Simulation summary

PBE gives an IrSbS(110) slab [Pmn21, #31] (12.1 Å film) an electron affinity of 4.53 eV.

LDA predicts that a Ni2B(101) slab [I4/mcm, #140] (8.1 Å film) has a density of states within about 0.2 eV of the Fermi level of 0.638 states/eV per atom.

PBE gives the neutral Pb vacancy in BaCa2PbO [P4/mmm, #123] (30-atom cell, from the pure elements) a defect formation energy of 2.32 eV.

r²SCAN predicts that a sheet of NbSTe (remark: doubtful) has a work function of 5.07 eV.

PBE gives a B1 RbBr(001) slab (17.0 Å film) an electron affinity of 1.65 eV.

AM05 gives an α-quartz GeO2(0001) slab (9.5 Å film) an electron affinity of 4.80 eV.

PBEsol predicts that a Cu2GaBS4(100) slab [I-4, #82] (7.6 Å film) has a surface energy of 1.12 J/m2.

LDA gives ordered CdS0.5Te0.25Se0.25 [I-42m, #121] a bulk modulus of 60 GPa.

PBE gives a (111)-oriented slab of Mg2Sn (about 12 Å thick, with Ca for the outermost Mg) a mean distance to the nearest neighbour of 2.970 Å, a height between the outermost atoms of 10.40 Å and a distance from a replaced site to the nearest atom of the rest of the film of 3.043 Å.

HSE06 predicts that a WZ GaAs(11-20) slab (6.0 Å film) has a computed band gap of 1.48 eV. Measurements on bulk GaAs (zincblende, F-43m) find a band gap of 1.4 eV.

LDA gives a neutral Cr vacancy in MnCr2O4 [I41md] (28-atom cell, from the pure elements) (remark: doubtful: it includes the strain energy of another functional's geometry) a defect formation energy of 3.26 eV.

MACE-MPA-0 (machine-learned potential) gives CoPt2NiSi2 [R3m, #160] a volume of 14.0 Å³/atom.

LDA gives the neutral Ga vacancy (site 2 of 2) in ordered In0.5Ga0.5S0.75Se0.25 [P3m1, #156] (32-atom cell, from the pure elements) (remark: doubtful: it includes the strain energy of another functional's geometry) a defect formation energy of 2.60 eV.

PBEsol predicts that In substituting for Cd in CdTe [P3m1, #156] (1 in 18) (remark: doubtful) has a substitution energy of 0.79 eV.

PBE+D3(BJ) gives the (11-20) surface of InGaPSb [R3m] (6.3 Å film) an electron affinity of 4.73 eV.

PET-OMat-S (machine-learned potential) predicts that a neutral S-on-Se antisite in Pb2SSe [R-3m] (28-atom cell, from the pure elements) has a defect formation energy of 0.05 eV.

vdW-DF-cx gives the (11-20) face of nickeline (NiAs) [P63/mmc, #194] (3.6 Å film) a work function of 4.74 eV.

PBE gives Ta3Sn [Pm-3n] a lattice constant a of 5.321 Å. In the lab, it shows a = 5.28 Å (A15).

PBE+D3(BJ) gives a neutral As vacancy (site 3 of 6) in InGaAs2 [P1] (24-atom cell, from the pure elements) (remark: doubtful: it includes the strain energy of another functional's geometry) a defect formation energy of 2.32 eV.

PBE gives ordered Zr2.5Ti0.5VC2N2 [P2/m, #10] a mean distance from Ti to its 6 nearest neighbours of 2.204 Å and a mean distance from Zr to its 6 nearest neighbours of 2.286 Å.

PBE+D3(BJ) predicts that an ultrathin sheet of alpha-HfNBr (1 layer) has a cleavage energy of 0.26 J/m2.

PBE predicts that As substituting for Se in ordered Mg0.5Zn0.5S0.5Se0.5 [Pmm2, #25] (12.5% As) has a lattice constant a of 3.967 Å, a lattice constant b of 4.071 Å, a lattice constant c of 5.795 Å, a mean distance from the doped site to its 4 nearest neighbours of 2.539 Å and a change in volume per atom of 0.170 %.

r²SCAN predicts that the (100) surface of Rb2CdCl4 [I4/mmm] (5.2 Å film) has an ionization energy of 6.68 eV.

PBE gives the (110) surface of SnSiO4 [C2221] (15.3 Å film) an electron affinity of 5.66 eV.